Simulation summary

When C10H14O4Pt [P-1] is calculated with TASK, the calculated smallest direct gap is 3.069 eV. We ran CHGNet 0.3.0+D3(BJ) (machine-learned potential) on WS2 [P-6m2] (+0.75% biaxial strain in the (0001) plane) and found that its E_strain is 1.379 meV per atom and its average in-plane stress (tensile positive) is 1.660 GPa.